Computed values

WC gives gallium scandium aluminum oxide (Ga2ScAlO6) [C2/m, No. 12] a volume of 10.2 Å³ per atom.
rigid-ion Morse (force field) predicts that MgZn2O3 [I-4m2] (+2% biaxial strain in the (110) plane) has a volume of 11.9 Å³ per atom.
DFT (PBEsol) predicts that intermetallic Ir4Ru5Ni [P4/mmm, No. 123] has a volume of 13.4 Å³ per atom.
MACE-MPA-0 (machine-learned potential) predicts that intermetallic YHfPt2 [P4/mmm, No. 123] has a volume of 20.2 Å³ per atom.